DFT results

formula; symmetry; system; method; remark; spin density integrated over the atom's Voronoi cell [electrons]
o-hafnium oxide; Pca2_1, no. 29; scandium–hydrogen complex (Sc_Hf–H_i), charge -1, spin 1/2, about C1 symmetry, nucleus: Sc with 7 O at 2.11 to 2.31 Å and 1 H at 2.39 Å, part of the defect, 2.39 Å from the atom with the most spin; r2SCAN on HSE06 geometries; "this charge is never the stable one; the electron may be partly the host's own"; 0.005
4H-silicon carbide; -; iridium at the silicon position, 4H polytype, charge -1, spin 1, on the hexagonal site of Si, about Cs symmetry, nucleus: Si with 4 C at 1.85 to 1.90 Å, 3.08 Å from the atom with the most spin, mean of 2 alike; r2SCAN on HSE06 geometries; the ground state is unsure; 0.037